compound  symmetry  method  vibrational Helmholtz free energy at 50 K [meV atom⁻¹]  vibrational Helmholtz free energy at 100 K [meV atom⁻¹]  vibrational Helmholtz free energy at 200 K [meV atom⁻¹]  vibrational Helmholtz free energy at 298 K [meV atom⁻¹]  vibrational Helmholtz free energy at 600 K [meV atom⁻¹]  vibrational Helmholtz free energy at 1000 K [meV atom⁻¹]
CdMgTe2  Amm2  r2SCAN+rVV10  22  14  -14  -53  -219  -497
Zn2SrO3  Immm  r²SCAN  49  47  35  13  -92  -288
L12 Zn3Mn  -  r²SCAN  28  25  6  -24  -160  -400
Na3SbO3  I-43m  r²SCAN  50  48  36  15  -90  -286
Sr4CaF10  I4/m  r²SCAN  41  39  27  4  -107  -313
MnZn4Te5  I-4  r2SCAN+rVV10  23  16  -9  -47  -205  -474
CuC2NH2Br  P-1  r2SCAN+rVV10  158  155  143  126  47  -100
chalcopyrite ZnGeSb2  I-42d  r2SCAN+rVV10  26  20  -3  -38  -188  -446
brannerite-type magnesium metavanadate  C2/m  r2SCAN+rVV10  79  78  70  55  -24  -182
MgInGaSe4  I-4  r2SCAN+rVV10  29  24  2  -31  -174  -424
ZnBa2SbAs  P2_1/m  r2SCAN+rVV10  18  10  -20  -62  -234  -523
Ag2CuInS4  I-4  r²SCAN  31  26  4  -29  -171  -419
indium manganite  P6_3cm  r2SCAN+U  64  63  54  38  -48  -217
Tl2SiS3  P-1  r2SCAN+rVV10  33  26  -1  -38  -192  -454
Mg2P2Se6  C2/m  r2SCAN+rVV10  38  34  15  -13  -141  -370
V3AsTe3  P6_3/m  r²SCAN  30  26  7  -23  -159  -398
LiAl2(OH)6Cl  P63/mcm  r2SCAN+rVV10  166  165  160  150  94  -26
C4H4CdN10  Pbcn  r2SCAN+rVV10  175  174  169  159  109  1
Bi2Ca3Te6  R-3m  r2SCAN+rVV10  18  11  -18  -59  -228  -513
MnCoMg6O8  P4/mmm  r2SCAN+U  68  67  62  49  -25  -179
rhombohedral europium oxyfluoride  -  r²SCAN  49  48  36  16  -86  -279
CuBi3SrS6  Pmc2_1  r²SCAN  27  22  -2  -36  -184  -439
cubic SrF2  Fm-3m  r²SCAN  40  38  25  1  -112  -321
CaAg2F6  P-1  r2SCAN+rVV10  43  41  27  4  -109  -316